Calculated properties

[r2SCAN molecular dynamics] W(110), with half a layer of O in threefold hollows (2×1), recoil ejection of O from the surface, kick 50° from the outward normal at a random open azimuth to the O atom, which has 3 O-W bonds to the surface and is outermost, 1.13 nm² cell at 0 K, one trajectory after a recoil of 9.075 eV: upward displacement of the O atom at 8.17 fs = 0.51 angstrom, upward displacement of the O atom at 20.85 fs = 1.03 angstrom, upward displacement of the O atom at 38.23 fs = 1.52 angstrom, upward displacement of the O atom at 60.04 fs = 2.06 angstrom, upward displacement of the O atom at 77.02 fs = 2.52 angstrom, upward displacement of the O atom at 97.14 fs = 3.05 angstrom